Q: What does HSE06 on r²SCAN geometries give for 3C-SiC (space group F-43m) doped with 1.5×10²¹ cm⁻³ As occupying 3.12% of the Si sites (periodic neutral impurities, r2SCAN lattice of the undoped host, spin-orbit coupling neglected) (remark: not checked against measurements)?
A: The electron Fermi energy (E_F − E_c) from the unperturbed host band structure at the same carrier concentration is 0.658 eV and the rigid-band density of states at the Fermi level of the undoped host at the same electron concentration is 3.9e+21 per eV per cm³.

Q: What does TASK on r²SCAN geometries give for Se-doped GaAs (F-43m, 8.1×10²⁰ cm⁻³, 3.7% of As sites substituted) (periodic neutral impurities, r2SCAN lattice of the undoped host, spin-orbit coupling neglected) (remark: not checked against measurements; the Fermi level is uncertain; the sampled k-points may miss some valleys)?
A: The E_F − E_CBM is 0.760 eV.

Q: What does TASK on r²SCAN geometries give for As-doped SnO2 (P42/mnm, 4.17% of Sn sites substituted, 1.1×10²¹ cm⁻³) (periodic neutral impurities, r2SCAN lattice of the undoped host, spin-orbit coupling neglected) (remark: not checked against measurements)?
A: The electron Fermi energy (E_F − E_c) from the unperturbed host band structure at the same carrier concentration is 1.210 eV and the rigid-band density of states at the Fermi level of the undoped host at the same electron concentration is 1.8e+21 per eV per cm³.

Q: What does r²SCAN give for In-site-doped In2O3 (Ia-3) with [Sb]/([Sb] + [In]) = 3.12% (9.5×10²⁰ cm⁻³) (dopants: neutral and periodic, site neighbors: 6 O, lattice: undoped r2SCAN, site symmetry: -3, SOC: off) (remark: not checked against measurements; another form is close in energy, and other methods may prefer it)?
A: The electron Fermi energy (E_F − E_c) from the unperturbed host band structure at the same carrier concentration is 1.691 eV and the rigid-band density of states at the Fermi level of the undoped host at the same electron concentration is 2.4e+21 per eV per cm³.

Q: What does TASK on r²SCAN geometries give for silicon (space group Fd-3m) with a substitutional bismuth concentration of 1.5×10²¹ atoms/cm³ (3.12 at.%) (periodic neutral impurities, r2SCAN lattice of the undoped host, spin-orbit coupling neglected) (remark: not checked against measurements)?
A: The Fermi level relative to the conduction band minimum of the undoped host at the same electron concentration with a jellium background is 0.366 eV.

Q: What does r²SCAN give for InAs (F-43m) with 6.25% of the As atoms replaced by Te (1.1×10²¹ cm⁻³) (periodic doping, neutral charge state, lattice vectors held at pristine r2SCAN+rVV10 values, SOC off) (remark: not checked against measurements; the sampled k-points may miss some valleys)?
A: The Fermi level relative to the conduction band minimum of the undoped host at the same electron concentration with a jellium background is 1.451 eV.

Q: What does LAK on r²SCAN geometries give for beta-Ga2O3 (C2/m) containing 1.6×10²¹ hafnium atoms per cubic centimeter in place of 4.17% of its gallium atoms (neutral impurity under periodic boundary conditions, site surrounded by 6 O, site-symmetry group m (C_s), cell held at the undoped r2SCAN lattice, without spin-orbit coupling) (remark: not checked against measurements)?
A: The E_F − E_CBM is 1.305 eV.

Q: What does TASK on r²SCAN geometries give for InP (F-43m) with Te on 1.56% of the P sites (3.1×10²⁰ cm⁻³) (periodic array of neutral dopants, at the undoped r2SCAN+rVV10 lattice, no spin-orbit coupling) (remark: not checked against measurements; the sampled k-points may miss some valleys)?
A: The E_F − E_CBM is 0.637 eV.

Q: What does LAK on r²SCAN geometries give for β-Ga2O3 (space group C2/m) doped with 9.5×10²⁰ cm⁻³ Cl substituting for 1.67% of the O (periodic array of neutral dopants, site beside 3 Ga (1 of them tetrahedral), at the undoped r2SCAN lattice, no spin-orbit coupling) (remark: not checked against measurements)?
A: The electron Fermi energy (E_F − E_c) from the unperturbed host band structure at the same carrier concentration is 1.024 eV and the rigid-band density of states at the Fermi level of the undoped host at the same electron concentration is 1.7e+21 per eV per cm³.

Q: What does LAK on r²SCAN geometries give for 3C-SiC (space group F-43m) doped with 1.8×10²¹ cm⁻³ As occupying 3.7% of the Si sites (periodic neutral impurities, r2SCAN lattice of the undoped host, spin-orbit coupling neglected) (remark: not checked against measurements)?
A: The Fermi level relative to the conduction band minimum of the undoped host at the same electron concentration with a jellium background is 0.699 eV.

Task: estimate the TASK on r²SCAN geometries result for R3m InGaZnO4 with 11.1% of the Ga atoms replaced by Sn (1.4×10²¹ cm⁻³) (gallium and zinc occupying different crystal layers, neutral dopant superlattice, r2SCAN cell parameters of the undoped host, SOC excluded) (remark: not checked against measurements).
Answer: electron Fermi energy (E_F − E_c) from the unperturbed host band structure at the same carrier concentration 1.249 eV and rigid-band density of states at the Fermi level of the undoped host at the same electron concentration 2.1e+21 per eV per cm³

Task: estimate the LAK on r²SCAN geometries result for S-doped GaAs (F-43m, 8.1×10²⁰ cm⁻³, 3.7% of As sites substituted) (periodic neutral impurities, r2SCAN lattice of the undoped host, spin-orbit coupling neglected) (remark: not checked against measurements; the sampled k-points may miss some valleys).
Answer: Fermi level relative to the conduction band minimum of the undoped host at the same electron concentration with a jellium background 0.617 eV